With r2SCAN+rVV10, we obtain for substitutional I on the Te site (ITe) (site 4 of 4) in trigonal Sc4GeTe7 (space group P-3m1, #164) (1/21 substitution) a substitution energy of 0.8 eV.

Calculations on hexagonal ZnPd2La (space group P6_3/mmc, #194) with DFT-PBE yield a density of states within about 0.4 eV of the Fermi level of 0.440 states/eV per atom.

Calculations on HfSSe (space group P3m1) with DFT (LDA) yield a formation energy of -1.5 eV per atom.

With DFT-PBE, we obtain for the (10-10) surface plane of delafossite InCuO2 (space group R-3m, #166) (3.9-Å-thick slab) a work function of 5.4 eV.

Calculations on a sheet of monoclinic As2Se3 (space group P21/c) (3 layers) with PBE0@PBE yield a calculated smallest direct gap of 3.120 eV. Experiment gives bulk As2Se3 (phase not stated) a smallest direct gap of 2.2 eV (single crystal, optical absorption and photoconduction).

With DFT-PBE, we obtain for the (100) surface plane of tetragonal rutile VO2 (9.2-Å-thick slab) a work function of 5.8 eV. In the lab, VO2 (P21/c) shows a work function of 4.81 eV.

Calculations on AlB3P4 (space group P-43m) with WC yield a calculated band gap of 0.8 eV.

With r2SCAN+D3(BJ), we obtain for a thin (11-20)-oriented layer of CdHgSe2 (t ≈ 9 Å, outermost Se atoms replaced with Te) an ionization energy of 5.6 eV.